Computed values

Formula  Case  Theory  Remark  Dispersion (1 s.d.) of oxygen 1s core-level shifts among 24 sites [eV]
amorphous Ga-Zn-O with Ga:Zn = 1:1  O atom (of those within 4 Å) whose 1s level changes most at an O vacancy holding one H (charge +1)  HSE06 ΔSCF on r2SCAN geometries  not checked against measurements; a learned potential made the glass; some sites include a lasting rearrangement of the glass  0.35